Computed values

theta-Al2O3 in C2/m, vacancy of Al next to interstitial H, charge -1, spin 1/2, on the Al site with 4 O at a mean 1.77 Å, about Cs symmetry, nucleus: Al with 4 O at 1.73 to 1.79 Å, 3.19 Å from the atom with the most spin; r2SCAN on HSE06 geometries (remark: the isotropic part lacks core polarization); ²⁷Al isotropic hyperfine coupling constant: -0.48 MHz; axial part b of the aluminum-27 hyperfine interaction (A∥ = A$_{iso}$ + 2b): 0.57 MHz
w-aluminum nitride, silicon-hafnium pair (Si$_\text{Al}$–Hf$_\text{Al}$), charge +1, spin 1/2, about C1 symmetry, nucleus: Al with 4 N at 1.88 to 1.91 Å, 5.33 Å from the atom with the most spin; DD-PBE0 on HSE06 geometries (remark: sensitive to the k-mesh; rough, as it's sensitive to the k-mesh; the isotropic part lacks core polarization); ²⁷Al isotropic hyperfine coupling constant: 15.8 MHz; axial part b of the aluminum-27 hyperfine interaction (A∥ = A$_{iso}$ + 2b): 0.69 MHz